Simulation summary

4H-SiC in P63mc, F on C's site, 4H polytype, hexagonal (h) C site, charge +1, F relaxed off the site, no free-carrier scattering, averaged over directions
functional: r2SCAN + T-matrix and Boltzmann transport
remark: this method missed its lab check on dopants that give free carriers; the defect's scattering is probably a little low
lattice thermal conductivity κ_L (300 K, 1e17 defects/cm³): 426 W/m·K
lattice thermal conductivity (LTC) with 1 × 10^18 defects/cm^3 at T = 300 K: 407 W/m·K
phonon thermal conductivity at 300 K and a defect density of 1 × 10¹⁹ cm⁻³: 315 W/m·K
lattice thermal conductivity (LTC) with 1 × 10^20 defects/cm^3 at T = 300 K: 164 W/m·K

alpha-gallium oxide in R-3c, No. 167, P at the Ga position, neutral defect, directionally averaged
functional: PBEsol (partly with r2SCAN force constants) + T-matrix and Boltzmann transport
remark: the same calculation in r2SCAN missed its lab check
lattice thermal conductivity κ_L (300 K, 1e17 defects/cm³): 15.2 W/m·K
lattice thermal conductivity (LTC) with 1 × 10^18 defects/cm^3 at T = 300 K: 15.2 W/m·K
phonon thermal conductivity at 300 K and a defect density of 1 × 10¹⁹ cm⁻³: 15.0 W/m·K
lattice thermal conductivity (LTC) with 1 × 10^20 defects/cm^3 at T = 300 K: 13.4 W/m·K
κ_lat(300 K) at a defect concentration of 1×10²¹ cm⁻³: 8.44 W/m·K